Crystal	Functional	Remark	Reaction energy with each species adsorbed separately [eV]
the reaction Ru(cyclo[C(CH(CH2)(CH3))CHCHC(CH3)CHCH])* → Ru* + cyclo[C(CH(CH2)(CH3))CHCHC(CH3)CHCH]* on Ru(10-15)	RPBE//rev-vdW-DF2	this method puts whole depositions too far uphill	0.03